According to r²SCAN+rVV10 with HSE06 band edges, delafossite PtCoO2(01-12)/trigonal HfS2(0001) (remark: this method failed a lab check: a barrier's change between two metals on one substrate) has an electron barrier of 0.27 eV and a hole barrier of 1.58 eV. According to r²SCAN+rVV10, orthorhombic BaSiO3(001) on orthorhombic GeS(100) has a work of separation of 0.56 J/m², a shortest distance across of 2.03 Å and an interface dipole of -1.61 eV. According to r²SCAN+rVV10, tetragonal ZnSiAs2(100) on tetragonal Si3Ge(110) [diamond structure (100)], fit 2 has a shortest distance across of 2.31 Å. According to r²SCAN with HSE06 band edges, α-Ga2O3(0001) contacted by Nb (remark: this method failed its lab check) has an electron barrier of 0.63 eV and a hole barrier of 3.99 eV.